DFT results

- low-density non-crystalline InGaZnO4 (mass density 4.75 g/cm³), O atom (neighbours Ga at 1.80 Å (which has 3 O), Ga at 1.86 Å (4 O), Zn at 2.01 Å (4 O); 2.18 Å from the defect) at an O vacancy (charge +2; the missing O was bonded to 1 In, 1 Ga and 1 Zn; nearest metals Zn at 1.9 Å, In at 2.2 Å, Ga at 2.5 Å, Ga at 3.2 Å and Ga at 3.3 Å), spectrum broadened by 1 eV, photon energies calibrated using the experimental ZnO peak: r2SCAN with half a core hole (remark: such values missed their lab check; a learned potential made the glass) oxygen K-edge XAS onset (0.25 Mb cross-section threshold) 532.50 eV, O K-edge XAS centroid (528–548 eV) 538.99 eV, E_peak (O K-edge XAS, peak 1 of 3) 534.6 eV, energy position of oxygen K-edge XANES peak 2 of 3 538.0 eV, hν at O K-edge XAS peak 3 of 3 539.6 eV